Computed values

HISS predicts that Ba3SrCu4Sb4 in C2/m, monoclinic has an energy of mixing ΔE_mix (reference states: BaCuSb and SrCuSb, both in space group P63/mmc) of 4.493 meV atom⁻¹.